First-principles data

We ran r2SCAN+rVV10 on the (10-11) surface of CdTe3 (space group P-3m1) (remark: perhaps lowered by a distortion) and found that its surface energy is 0.10 J/m2. We ran r2SCAN+rVV10 on the (301) surface of KLiAgSbS4 (space group I-4) and found that its surface energy is 0.42 J/m2. When the (101) surface of Ta2O5 (space group C2/c) is calculated with r2SCAN, the surface energy is 0.87 J/m2. We ran r2SCAN+rVV10 on the (20-21) surface of GaCu3 (space group P63/mmc) and found that its surface energy is 1.70 J/m2. We ran r2SCAN on the (121) surface of MoTiN2 (space group Imm2) and found that its surface energy is 3.02 J/m2. We ran r2SCAN+rVV10 on the (001) surface of GeNbSe (space group C2/m) and found that its surface energy is 0.54 J/m2. When the (103) surface of Tc2V2Ti (space group P4/mmm) is calculated with r2SCAN, the surface energy is 3.10 J/m2. We ran r2SCAN+rVV10 on the (010) surface of Ru2Sc4BaSb (space group Cmcm) and found that its surface energy is 0.31 J/m2.